We ran PBEsol on BaZnAsH (P3m1) and found that its frequency of the lowest Γ-point optical mode (negative values denote imaginary frequencies) is 107.1 cm^-1.